Sn3Si5 [Cmm2], -2% uniaxial strain along [100]
functional: GFN1-xTB (tight binding)
energy relative to the unstrained cell: 3.250 meV/atom
uniaxial stress, positive in tension: -1.572 GPa

Sn2Ge3Si7 [Cm], -1.5% uniaxial strain along [001]
functional: PET-MAD-S 1.6 (machine-learned potential)
energy relative to the unstrained cell: 2.255 meV/atom
uniaxial stress, positive in tension: -2.149 GPa

alpha-quartz SiO₂ [P3₂21], +3% (0001) biaxial strain
functional: non-SCC DFTB (tight binding)
energy relative to the unstrained cell: 4.945 meV/atom
mean in-plane stress, positive in tension: 2.025 GPa

Cs₂TiF₆ [P3̄m1], -1.2% uniaxial strain parallel to [11̄00]
functional: PET-OMat-S+D3(BJ) (machine-learned potential)
energy relative to the unstrained cell: 0.320 meV/atom
uniaxial stress, positive in tension: -0.447 GPa

TiMo [Cmmm], +0.5% uniaxial strain parallel to [010]
functional: SevenNet-l3i5 (machine-learned potential)
energy relative to the unstrained cell: 0.166 meV/atom
uniaxial stress, positive in tension: 0.660 GPa

MoW₂N₃ [P6̄2c], +2% biaxial strain in (112̄0), no Poisson relaxation
functional: PBEsol
remark: doubtful
energy relative to the unstrained cell: 17.14 meV/atom

NbTi₃O₈ [C2/m], +1.2% (001) biaxial strain
functional: PET-MAD-S 1.6 (machine-learned potential)
energy relative to the unstrained cell: 2.520 meV/atom
mean in-plane stress, positive in tension: 3.145 GPa

HfZr3O8 [I-42m], -3.6% biaxial strain in the (001) plane, other dimensions held
functional: PBE
energy relative to the unstrained cell: 56.05 meV/atom
mean in-plane stress, positive in tension: -23.50 GPa

Cd4Mn2Se3Te3 [Pm], -1.2% biaxial strain in the (001) plane
functional: PET-OMat-S+D3(BJ) (machine-learned potential)
energy relative to the unstrained cell: 1.914 meV/atom
mean in-plane stress, positive in tension: -0.856 GPa

Ba₃In₂O₆ [I4/mmm], under uniaxial strain of +2.4% in the [001] direction, other dimensions fixed
functional: PBEsol
energy relative to the unstrained cell: 4.146 meV/atom
uniaxial stress, positive in tension: 3.528 GPa

NdRh₃C [Pm3̄m], -1.5% (001) biaxial strain
functional: r²SCAN
energy relative to the unstrained cell: 6.191 meV/atom
mean in-plane stress, positive in tension: -4.434 GPa

InAlAsSb [Pmm2], +1.5% biaxial strain in the (100) plane
functional: SevenNet-0+D3(BJ) (machine-learned potential)
energy relative to the unstrained cell: 3.299 meV/atom
mean in-plane stress, positive in tension: 1.216 GPa

Pb2FeTaO6 [Fm-3m], +2% uniaxial strain along [111]
functional: PBEsol
remark: not the ground state; doubtful: the cells may be in different spin or electronic states, so their differences needn't come from the stated change
energy relative to the unstrained cell: -4.931 meV/atom

α-Al₂O₃ [R3̄c], -3.6% biaxial strain in (0001), no Poisson relaxation
functional: SevenNet-0 (machine-learned potential)
energy relative to the unstrained cell: 46.56 meV/atom
mean in-plane stress, positive in tension: -25.64 GPa

Al₄P₃Sb [Cm], shear strain of +3.6% between the [010] and [001] directions
functional: CHGNet 0.3.0 (machine-learned potential)
energy relative to the unstrained cell: 1.297 meV/atom
shear stress: 0.538 GPa

BPS₄ [I222], +3.6% (001) biaxial strain
functional: PBEsol+D3(BJ)
energy relative to the unstrained cell: 13.63 meV/atom
mean in-plane stress, positive in tension: 3.355 GPa

TiWO5 [Pm], -3.6% uniaxial strain along [001], other dimensions held
functional: PET-MAD-S 1.6 (machine-learned potential)
energy relative to the unstrained cell: 7.512 meV/atom
uniaxial stress, positive in tension: -6.407 GPa

Hf₃ZrS₈ [C2/m], +1.6% uniaxial strain parallel to [001]
functional: PBE+D3(BJ)
energy relative to the unstrained cell: 2.174 meV/atom
uniaxial stress, positive in tension: 2.119 GPa

YSc₃O₆ [R3], +1.6% uniaxial strain parallel to [0001]
functional: SevenNet-0+D3(BJ) (machine-learned potential)
energy relative to the unstrained cell: 1.473 meV/atom
uniaxial stress, positive in tension: 2.273 GPa

InGaAl₂O₆ [Cm], -0.75% (010) biaxial strain
functional: MACE-MPA-0 (machine-learned potential)
energy relative to the unstrained cell: 1.231 meV/atom
mean in-plane stress, positive in tension: -2.389 GPa

InAl₃P₂As₂ [Pmm2], +3% biaxial strain in (010), no Poisson relaxation
functional: MACE-MPA-0 (machine-learned potential)
energy relative to the unstrained cell: 23.26 meV/atom
mean in-plane stress, positive in tension: 4.982 GPa

BaTiO₃ [Amm2], +3.6% biaxial strain in (001), no Poisson relaxation
functional: MACE-MPA-0 (machine-learned potential)
energy relative to the unstrained cell: 30.83 meV/atom
mean in-plane stress, positive in tension: 9.123 GPa

HfSnO₄ [Cmmm], +1.6% (001) biaxial strain
functional: CHGNet 0.3.0+D3(BJ) (machine-learned potential)
energy relative to the unstrained cell: 5.396 meV/atom
mean in-plane stress, positive in tension: 4.282 GPa

Hg₄Zn₂Se₃Te₃ [Pm], +2% (100) biaxial strain
functional: PET-OMat-S (machine-learned potential)
energy relative to the unstrained cell: 4.937 meV/atom
mean in-plane stress, positive in tension: 1.249 GPa